| compound | space group | case | method | remark | formation enthalpy [eV] |
|---|---|---|---|---|---|
| CaCs2Se2 | C2/c, no. 15 | neutral O in an interstitial position, 30-atom cell, from the pure elements | N12 | doubtful: it includes the strain energy of another functional's geometry | -1.45 |
| Al3GaIn2Sb6 | P-4m2, no. 115 | neutral F in an interstitial position, 24-atom cell, from the pure elements | r²SCAN+D3(BJ)-ATM | doubtful: it includes the strain energy of another functional's geometry | -2.93 |